Simulation summary

M'-type LuTaO$_4$, -1.5% biaxial strain in the (010) plane
functional: HSE06
extinction coefficient k at 589 nm: 0.000

ordered Hg$_{0.5}$Cd$_{0.5}$S$_{0.5}$Te$_{0.5}$ in R3m
functional: Stillinger-Weber (force field)
lowest optical phonon frequency at Γ (imaginary shown as negative): 55.76 cm-1